First-principles data

r²SCAN gives a Ga-for-Si substitution in wurtz-stannite Cu2CdSiS4 (1 in 4) a substitution energy E_sub of 0.28 eV.
HSE gives an As-for-Te substitution (site 1 of 3) in Cd2Hg2STe3 in Pmm2 (1 in 12) (remark: doubtful: it includes the strain energy of another functional's geometry) a substitution energy E_sub of 1.53 eV.
PET-OMAD-S (machine-learned potential) gives a neutral Ag monovacancy (site 1 of 3) in Ag5Al in Pmmn (24-atom cell, Al-rich) a formation enthalpy of 0.85 eV.
PET-OMAD-S (machine-learned potential) predicts that the (100) Cs2TeCl4Br2 surface in I4/mmm (7.5 Å film) has a surface energy γ of 0.07 J/m².
r²SCAN predicts that Ti5Ru4Zn in P4/mmm has a lattice parameter a of 3.076 Å, a c lattice constant of 15.39 Å, a mass density of 8.084 g cm⁻³, a nearest-neighbor distance averaged over all atoms of 2.654 Å and a minimum distance between any two atoms of 2.639 Å.
sX-LDA predicts that CsGaSe2 in C2/c has a calculated largest E_g near the Fermi energy of 2.846 eV and a calculated energy gap between occupied and unoccupied states of 2.846 eV.
BEEF-vdW predicts that Sc substituting for Zr in Zr6GaBi in Pm-3 (1 in 24) (remark: doubtful: it includes the strain energy of another functional's geometry) has a substitution energy E_sub of -0.08 eV.
optPBE-vdW gives a sheet of CoTeBr in C2/m (1 layer) an E_vac − E_VBM of 5.38 eV.
r²SCAN predicts that the (100) Hf6CN5 surface in C2/m (20.3 Å film) (remark: doubtful: it includes the strain energy of another functional's geometry) has a surface energy γ of 1.50 J/m².
MACE-MPA-0+D3(BJ) (machine-learned potential) gives Y3NbO7 in C2221 a Debye temperature derived from elastic moduli of 527.1 K.
HSE06+D3 gives an atomically thin sheet of CaS2C2O6F6 in R-3 (2 layers) a nearest-neighbor distance averaged over all atoms of 1.440 Å, a thickness excluding van der Waals radii of 18.56 Å and an avg. interlayer spacing of 10.51 Å.
r²SCAN gives SrMg3SnN4 in Cm a minimum distance between any two atoms of 2.022 Å.
r²SCAN gives SrCaIr2Si2 in P4mm an electronic density of states near the Fermi level (within about 0.4 eV) of 0.443 states/eV per atom.
r2SCAN+D3(BJ) gives Hf4ZrSe10 in C2/m an atomic volume of 25.2 Å3/atom.
MGGAC gives an atomically thin sheet of HfZrS3Se in C2/m (1 layer) (remark: doubtful) an E_vac − E_VBM of 6.85 eV.
BEEF-vdW gives a N-for-C substitution in LaCo3CuC in P6/mmm (1 in 6) an electronic density of states near the Fermi level (within about 0.4 eV) of 0.814 states/eV per atom.
HISS predicts that a S-for-O substitution (3-fold site) in PdTeO3 in P21/m (1 in 18) has a calculated largest E_g near the Fermi energy of 3.111 eV and a calculated energy gap between occupied and unoccupied states of 3.111 eV.
PET-OMat-S+D3(BJ) (machine-learned potential) predicts that a Hg-for-Al substitution (site 2 of 2) in defect chalcopyrite ZnAl2Te4 (1 in 10) has a substitution energy E_sub of 1.16 eV.
GGA-PBEsol gives a Ba-for-Rb substitution in Rb2VCl4Br2 in I4/mmm (1 in 8) a substitution energy E_sub of -2.92 eV.
GGA-PBEsol gives NbCo2 in P63/mmc a lattice parameter a of 4.704 Å, a c lattice constant of 7.642 Å, a mass density of 9.561 g cm⁻³, a nearest-neighbor distance averaged over all atoms of 2.472 Å and a mean Co–neighbor distance (6 nearest neighbors) of 2.352 Å.
GGA-PBEsol predicts that Ti4Co3IrAs4 in P-43m (remark: doubtful) has an orientationally averaged electronic relative permittivity ε_r,∞ of 19.07 and a static refractive index n(0) averaged over directions of 4.367.
HSE gives the (11-20) surface of AuIn2Sn2Sb in R-3m (10.7 Å film) a calculated band gap of 0.00 eV.
SevenNet-0 (machine-learned potential) gives Nb substituting for Ta in Ta2RhAl3 in P63/mmc (1 in 12) a substitution energy E_sub of -0.11 eV.
GGA-PBEsol gives a neutral Cs monovacancy in CsK3Cu2P2 in Pm (32-atom cell, from the pure elements) a formation enthalpy of 0.86 eV.
GGA-PBEsol predicts that a Ge-for-Ga substitution (site 2 of 2) in Sc5Ga3 in C2/m (1 in 12) has a lattice parameter a of 7.974 Å, a b-axis length of 13.83 Å, a c lattice constant of 5.867 Å, an average bond length at the dopant site (9 nearest neighbors) of 2.903 Å and a lattice volume change on a per-atom basis of -0.238 %.
HSE06+D3(BJ) gives Sn substituting for Bi (site 2 of 4) in α-BiI in C2/m (12.5% Sn) a calculated energy gap between occupied and unoccupied states of 0.000 eV.
r²SCAN predicts that the (100) LaFeCN surface in P4/nmm (5.4 Å film) has a nearest-neighbor distance averaged over all atoms of 1.795 Å, a slab thickness between the outermost nuclei of 3.738 Å and a minimum distance between any two atoms of 1.323 Å.
r²SCAN gives CsCd4P3 in P4/mmm a lattice parameter a of 4.441 Å and a c lattice constant of 10.71 Å.
HISS+SOC gives the (010) surface of Sr2CeO4 in Pbam (15.4 Å film) a calculated band gap of 4.52 eV.
PBEsol+D3(BJ) gives Ge substituting for Al in In5AlN5As in P3m1 (1 in 4) (remark: doubtful: the moment doesn't fit the electron count, so bands are partly filled on this k-mesh) a total spin magnetic moment of the cell of 0.556 μB and a maximum local spin moment of 0.126 μB.
N12 gives Se substituting for Sb (next to 4 In and 2 Sb) in In2Ga3Sb5 in F222 (1 in 15) an electronic density of states near the Fermi level (within about 0.4 eV) of 0.418 states/eV per atom.
r²SCAN gives MgCo4Ge6 in I-42m a ΔE_f of -0.13 eV/atom.